DFT results

clean (1̄11) face of HfO₂ in the monoclinic phase, surface Hf atom (bonded to 6 O, and to Cl of the adsorbate; 1.3 Å below the adsorbate-free surface's top heavy atom; one of 3 alike) beside the adsorbed product of the step SiCl4 → SiCl3* + Cl*, coverage 0.76 per nm² by PBEsol ΔSCF on r2SCAN+rVV10 geometries (remark: its lab check passed, but had no case like this; the product may have lower forms; less sure for a transition metal in a compound) → Hf 4f7/2 chemical shift referenced to the substrate's own Hf 4f7/2 line 0.07 eV